When interstitial O near the interface of amorphous Hf0.5Zr0.5O2 on amorphous SiO2 (1.2 Å into the amorphous Hf0.5Zr0.5O2 from interface 1, bonded to 3 Zr at charge +1, bonded to 3 Zr at charge -2) is calculated with hybrid DFT (HSE06) (remark: one site in one model; includes a wider rearrangement of the stack; the defect moves or rebonds away from this site; not converged with the cell's size; this method missed its lab check), the 0/-2 CTL referenced to the VBM of amorphous Hf0.5Zr0.5O2 is 1.56 eV, the (0/-2) charge transition level below the CBM of amorphous Hf0.5Zr0.5O2 is 3.75 eV, the 0/-2 CTL referenced to the VBM of amorphous SiO2 is 2.32 eV and the (0/-2) charge transition level below the CBM of amorphous SiO2 is 5.15 eV.